- Ta6V3Co3C2 in Imm2: DFT-PBE cell parameter a 8.125 Å, b-axis lattice constant 8.152 Å, lattice constant c 11.51 Å
- monoclinic Mo3ReS6Se2 in Cm: PBE+D3(BJ) cell parameter a 25.06 Å, b-axis lattice constant 3.159 Å, lattice constant c 5.511 Å, D_calc 6.425 g/cm^3, mean NN distance 2.413 Å, conventional unit cell angle β 102.4 degrees
- orthorhombic HfZrTi2Si8 in Amm2, +1% biaxial strain in the (001) plane: DFT-r2SCAN cell parameter a 7.290 Å, b-axis lattice constant 3.634 Å, lattice constant c 14.06 Å, D_calc 5.261 g/cm^3, mean NN distance 2.544 Å, shortest bond length from Ti to its first coordination sphere 2.630 Å
- CsCl-type NiMn, -4.5% uniaxial strain along [111]: DFT-PBEsol cell parameter a 2.852 Å, D_calc 8.152 g/cm^3, mean NN distance 2.377 Å, shortest bond length from Ni to its first coordination sphere 2.377 Å, longest Ni bond length in the first coordination shell 2.500 Å, average transverse strain 1.023 %; vs observed: unstrained NiMn (β, cubic, Pm-3m): a = 2.97 Å (powder, precipitate isolated from aged Fe-Ni-Mn martensite, X-ray diffraction)
- monoclinic GeSi3O8 in C2/m, -0.5% biaxial strain in the (001) plane: DFT-PBEsol cell parameter a 8.450 Å, b-axis lattice constant 5.440 Å, lattice constant c 4.280 Å, D_calc 4.809 g/cm^3, mean NN distance 1.773 Å, shortest bond length from O to its first coordination sphere 1.758 Å
- HfTiNb2Si4 in Pm, +1.5% biaxial strain in the (100) plane: DFT-r2SCAN cell parameter a 5.034 Å, b-axis lattice constant 3.773 Å, lattice constant c 6.690 Å, D_calc 6.856 g/cm^3, mean NN distance 2.519 Å, shortest bond length from Nb to its first coordination sphere 2.587 Å
- LiVSiO4 in Cmcm: PBE+U cell parameter a 5.517 Å, b-axis lattice constant 8.285 Å, lattice constant c 6.202 Å
- trigonal HfW2Mo3N6 in P-3m1, at 4 GPa: DFT-PBEsol cell parameter a 2.848 Å, lattice constant c 17.11 Å, D_calc 12.68 g/cm^3, mean NN distance 2.163 Å, shortest bond length from Mo to its first coordination sphere 2.150 Å, longest Mo bond length in the first coordination shell 2.186 Å
- orthorhombic Ni3Fe in Pmmn: DFT-PBE cell parameter a 4.062 Å, b-axis lattice constant 5.022 Å, lattice constant c 4.355 Å, D_calc 8.670 g/cm^3, mean NN distance 2.489 Å, minimum pair distance r_min around Ni sites 2.486 Å
- tetradymite-type Sb2SeTe2: PBE+D3(BJ) cell parameter a 4.188 Å, lattice constant c 29.31 Å, D_calc 6.465 g/cm^3, mean NN distance 2.987 Å, shortest bond length from Se to its first coordination sphere 2.994 Å, longest Se bond length in the first coordination shell 2.994 Å; vs observed: a = 4.188, c = 29.937 Å (tetradymite type)
- monoclinic NbSnPtS6 in Cm, -0.8% biaxial strain in the (010) plane: PBE+D3(BJ) cell parameter a 12.51 Å, b-axis lattice constant 3.526 Å, lattice constant c 8.318 Å, D_calc 5.639 g/cm^3, mean NN distance 2.429 Å, shortest bond length from Nb to its first coordination sphere 2.342 Å
- trigonal InGa3Se2S2 in P3m1, +1% uniaxial strain along [11-20]: PBE+D3(BJ) cell parameter a 3.749 Å, lattice constant c 15.91 Å, D_calc 4.653 g/cm^3, mean NN distance 2.464 Å, shortest bond length from In to its first coordination sphere 2.598 Å, longest In bond length in the first coordination shell 2.614 Å